Simulation summary

Ti0.59Ge0.32Al0.09O1.955 glass / r2SCAN with HSE06's shift (remark: a learned potential made the glass) / calculated E_Tauc: 4.25 eV / index of refraction at 633 nm: 2.074
amorphous Sb40Ge24Te36 / r2SCAN with HSE06's shift (remark: a learned potential made the glass; this method failed a lab check: Tauc gap, between like materials) / calculated E_Tauc: 0.216 eV